First-principles data

Crystal & Case & Functional & Remark & Initial-state Zn 1s core-level binding energy shift relative to the Zn average in the defect-free film [eV] & Initial-state Zn 1s core-level shift (CLS) from the same atom's binding energy in the pristine structure [eV] \\
\hline
a-InGaZnO4 obtained at a quenching rate of 3 K ps⁻¹ & Zn atom (bonded to 4 O; 3.77 Å from the defect) at interstitial H (charge -1; as a hydroxyl; nearest metals Ga at 2.4 Å, Zn at 2.5 Å, Zn at 2.9 Å, Zn at 2.9 Å and Ga at 3.1 Å) & DFT (r2SCAN) & not checked against measurements; a learned potential made the glass; metals trap two of the electrons, and in HSE06 such forms are almost never as stable as charge +1; without the cell's charged background, about 0.2 eV higher per unit of positive charge; with the core hole its sign may differ & 0.16 & 0.14 \\